formula & system & functional & remark & mean effective co-ordination number of hafnium & avg. bond length (Hf) [Å] & mean Hf Bader charge [e] & mean N–cation coordination number & avg. bond length (N) [Å] & mean N Bader charge [e] \\
\hline
free-standing 6-cation-layer (0001) slab of hexagonal P-3m1 La2O3 & indexed on a 3.9 × 3.9 × 6.1 Å cell, 2×2 cell, bare, doped with 1 Hf for La and 1 N for O per 53 Å² cell, dopants in the middle layers & r²SCAN+rVV10 & not checked against measurements & 3.9 & 2.009 & 2.36 & 4 & 2.290 & -1.67 \\